First-principles data

crystal  system  theory  remark  result
monoclinic (P21/c) HfO2 with Ba on 6.25% of the cation sites and W on 6.25% of the cation sites  stress-free, one quasi-random Hf28Ba2W2O64 cell  r2SCAN+rVV10  -  Z*(Ba), mean 2.93 e; Z*(Hf), mean 5.21 e; Z*(W), mean 6.95 e; Z*(O), mean -2.59 e
barium-doped HfO2, monoclinic P21/c polymorph, 6.25% cation-site substitution, 3.12% of O sites vacant as compensation  on a (001) polar-phase template at -2% epitaxial strain, in its own energetically favored orientation, one Hf30Ba2O62 quasirandom configuration  r2SCAN+rVV10  the monoclinic phase is strongly distorted  Z*(Ba), mean 2.86 e; Z*(Hf), mean 5.13 e; Z*(O), mean -2.57 e